{"compound": "LaPdSi3", "space_group": "I4mm", "method": "r²SCAN", "Si 3p orbital occupancy per atom": 2.7, "occupied Si 3p band center relative to the Fermi level [eV]": -3.90}
{"compound": "C18H14O", "space_group": "P-1", "method": "r2SCAN+rVV10", "formation energy per atom [eV atom⁻¹]": -0.03}
{"compound": "Mg3Ag3In2", "space_group": "Pmmn", "method": "r²SCAN", "average Mg Bader charge [e]": 1.49, "average Ag Bader charge [e]": -1.08, "average In Bader charge [e]": -0.63}
{"compound": "MoTiV2", "space_group": "Immm", "method": "r²SCAN", "elastic constant C11 [GPa]": 277, "elastic constant C12 [GPa]": 120, "elastic constant C13 [GPa]": 100, "elastic constant C22 [GPa]": 247, "elastic constant C23 [GPa]": 137, "elastic constant C33 [GPa]": 237}
{"compound": "K2RbTaTe4", "space_group": "I-42m", "method": "r2SCAN+rVV10", "average Rb Bader charge [e]": 0.79, "average K Bader charge [e]": 0.81, "average Ta Bader charge [e]": 1.48, "average Te Bader charge [e]": -0.97}
{"compound": "Sr6InCr(BO3)6", "space_group": "R-3", "method": "HSE", "computed E_g^dir [eV]": 5.46}
{"compound": "BS2Zr3", "space_group": "C2/m", "method": "r²SCAN", "shear modulus G [GPa]": 81.5, "Young's modulus E [GPa]": 203, "transverse contraction ratio": 0.24, "density ρ [g/cm³]": 5.62, "bulk modulus −V(∂P/∂V) [GPa]": 132, "universal anisotropy index A^U": 0.60}
{"compound": "Ba2Co2LaO8Ta", "space_group": "P2/m", "method": "r2SCAN+U", "E_hull [meV/atom]": 16, "density ρ [g/cm³]": 7.26, "ΔE_f with SOC [eV atom⁻¹]": -2.826}